Compound	Symmetry	Theory	Absorptive part of the interband relative permittivity at 0.5 eV	Absorptive part of the interband relative permittivity at 0.75 eV	Absorptive part of the interband relative permittivity at 1 eV	Absorptive part of the interband relative permittivity at 1.25 eV	Absorptive part of the interband relative permittivity at 1.5 eV	Absorptive part of the interband relative permittivity at 2 eV
AlTaTiC	P3̄m1, trigonal	DFT (r2SCAN)	44	35	31	27	23	16